Computed values

When AlInO3 (space group R3, rhombohedral) ((0001)-plane biaxial strain: -0.5%) is calculated with PBEsol, the calculated minimum direct energy gap is 2.767 eV.

When S2Se2SnTi (space group P3m1, trigonal) ((0001)-plane biaxial strain: +0.5%) is calculated with rVV10, the calculated minimum direct energy gap is 0.321 eV.

When ordered PbZr0.5Ti0.5O3 (space group I4mm, tetragonal) ((001)-plane biaxial strain: -0.8%) is calculated with PBEsol, the calculated minimum direct energy gap is 2.698 eV.

When NaLaHfSnO6 (space group I-4) (+1.6% uniaxial strain along [110]) is calculated with MS2, the calculated minimum direct energy gap is 4.359 eV.

When Ga2AlAs3 (space group P3m1) is calculated with HSE06@PBE, the calculated minimum direct energy gap is 1.417 eV.

We ran HSE06@PBE on HfSi5N8 (space group R-3m) and found that its calculated minimum direct energy gap is 3.266 eV.

When rutile-type calcium bromide (space group P42/mnm, tetragonal) is calculated with HSE06@PBE, the calculated minimum direct energy gap is 5.686 eV.

When O3PtZn (space group Cmcm, orthorhombic) (at 4 GPa) is calculated with HSE06@PBE, the calculated minimum direct energy gap is 3.056 eV.

When PbCaTiZrO6 (space group F-43m) is calculated with PBE, the calculated minimum direct energy gap is 2.482 eV.

We ran r²SCAN on ordered Ba0.5Ca0.5TiO3 (space group Pm, monoclinic) and found that its calculated minimum direct energy gap is 2.839 eV.

We ran PBE0 on ordered MgSe0.8Te0.2 (space group I-4m2, tetragonal) and found that its calculated minimum direct energy gap is 3.662 eV.

We ran GW (G₀W₀@PBE) on strontium lanthanum gallate (SrLaGaO4) (space group I4mm, tetragonal) and found that its calculated minimum direct energy gap is 5.442 eV.

We ran PBE0@PBE on RbLiTa2O6 (space group Amm2) and found that its calculated minimum direct energy gap is 5.350 eV.

We ran GW (G₀W₀@PBE) on CuPt-ordered GaAlAs2 (space group R3m) and found that its calculated minimum direct energy gap is 1.449 eV.

We ran HSE06 on an ultrathin sheet of zinc gallium selenide (ZnGa2Se4) (at the lattice parameters of ZnGa2S4) and found that its calculated minimum direct energy gap is 1.887 eV.

We ran PBE+D3(BJ) on ordered CaCl1.5Br0.5 (space group P3m1, trigonal) and found that its calculated minimum direct energy gap is 5.296 eV.

When ordered InTe0.5Se0.5 (space group R3m, rhombohedral) ((0001)-plane biaxial strain: -4.5%) is calculated with PBE+D3(BJ), the calculated minimum direct energy gap is 0.618 eV.

We ran rev-vdW-DF2 on Ge2Sc2Se5 (space group P-3m1, trigonal) and found that its calculated minimum direct energy gap is 0.807 eV.

We ran HSE06@PBE on LaMoNaO5 (space group P4/nmm, tetragonal) and found that its calculated minimum direct energy gap is 4.946 eV.

When lithium persulfide (LiS) (space group P63/mmc, hexagonal) is calculated with PBE0, the calculated minimum direct energy gap is 2.919 eV.

We ran rev-vdW-DF2 on ordered PbSe0.25S0.75 (space group P4/mmm, tetragonal) and found that its calculated minimum direct energy gap is 0.282 eV.

We ran GW (G₀W₀@PBE) on wurtzite lithium fluoride and found that its calculated minimum direct energy gap is 12.01 eV. Experiment gives LiF (Fm-3m) a band gap of 13.6 eV (direct, at zone centre).

When Cd3ZnSSe3 (space group Cm) (+3% biaxial strain in the (001) plane, other dimensions held) is calculated with HSE06@PBE, the calculated minimum direct energy gap is 1.381 eV.

We ran mBJ on Al2CaO6Zr (space group P4/mmm, tetragonal) and found that its calculated minimum direct energy gap is 3.306 eV.